[WC] Ag2Cu3Al, (001) film, about 13 Å thick (on the ordered crystal's own axes), with Pt for the outermost Ag: work function = 5.07 eV
[TASK] Hf6GaBi2 [P-62m], (10-10) surface, 13.1 Å film: work function = 3.40 eV
[r2SCAN] LaScSe2 [#166], (11-20)-oriented surface, 7.9 Å film: work function = 2.66 eV
[PBEsol] CoNi4Cu3 [#156], (11-20)-oriented surface, 4.9 Å film: work function = 4.58 eV
[PBEsol] NiPtBi2 [P-3m1], (11-20) surface, 10.7 Å film: work function = 4.34 eV
[HISS] Ru3Co3Ni2Al4 [#10], (100)-oriented surface, 6.1 Å film (remark: doubtful): work function = 4.53 eV
[r2SCAN] Y3Ag2Al [P4/mmm], (110) surface, 10.1 Å film: work function = 3.47 eV
[PBEsol] La6CO5 [#12], (010)-oriented surface, 5.5 Å film: work function = 2.13 eV
[r2SCAN+SOC] Y3PtPd2In3 [#189], (10-10)-oriented surface, 19.7 Å film: work function = 3.40 eV
[PBEsol] YIn6 [#125], (101)-oriented surface, 7.7 Å film: work function = 4.21 eV
[HSE06] Hf3VAl2C2 [#156], (11-20)-oriented surface, 4.7 Å film: work function = 3.54 eV
[SOGGA] SrCu2Si2 [#139], (100)-oriented surface, 4.1 Å film: work function = 3.37 eV
[HSEsol] Hf2Co2In, (100) film, about 7 Å thick (on the ordered crystal's own axes), with Ir for the outermost Co: work function = 3.87 eV
[rev-vdW-DF2] FePt2Ni, (100) film, about 9 Å thick, with Ru for the outermost Fe: work function = 5.49 eV
[r2SCAN+D3(BJ)] IrNi3Se8 [P-3m1], sheet, 1 layer: work function = 5.49 eV
[r2SCAN] CoPd4Al5 [P4/mmm], (110) surface, 8.5 Å film (remark: doubtful): work function = 4.85 eV
[MS-B86bl] LaPdGa [#189], (10-10)-oriented surface, 18.6 Å film: work function = 2.25 eV
[r2SCAN+rVV10] Mn3Co4Ga [#139], (100)-oriented surface, 9.9 Å film: work function = 4.60 eV
[PBEsol] SrIr2Si2, (100) film, about 8 Å thick (on the ordered crystal's own axes), with Ru for the outermost Ir: work function = 3.72 eV
[PBEsol] MnAsSe, (001) film, about 8 Å thick (on the ordered crystal's own axes), with Sb for the outermost As: work function = 4.80 eV
[MS1] Ti2CF2, neutral vacancy on the F sublattice in a sheet, 45-atom cell (remark: doubtful): work function = 4.35 eV
[r2SCAN] Co3Si2 [P-3m1], (10-10) surface, 9.7 Å film: work function = 4.63 eV
[HSE06] HfZrTaS6, As atom occupying a S lattice site (next to 1 Hf and 2 Zr) in a sheet, 1 in 18 (remark: doubtful): work function = 5.33 eV
[HSE06] Ru2NiAl3 [#123], (110)-oriented surface, 8.4 Å film: work function = 4.84 eV
[r2SCAN] Y4Sc3 [#139], (101)-oriented surface, 6.8 Å film: work function = 3.13 eV
[optB88-vdW] ScZrRuIr [#216], (110)-oriented surface, 6.8 Å film: work function = 4.48 eV
[PBEsol] TaW2Mo [#71], (010)-oriented surface, 6.7 Å film: work function = 4.84 eV
[r2SCAN+SOC] NbTe5 [#63], sheet, 2 layers: work function = 4.18 eV
[r2SCAN+rVV10] V5Mo [#12], (010)-oriented surface, 8.5 Å film: work function = 4.89 eV
[PBEsol] Cu2Si [#189], (10-10)-oriented surface, 15.9 Å film: work function = 4.79 eV
[r2SCAN] Ta3CSe3, sheet: work function = 4.76 eV
[PBEsol] La2Pd2SiAs [#187], (11-20)-oriented surface, 8.6 Å film: work function = 3.83 eV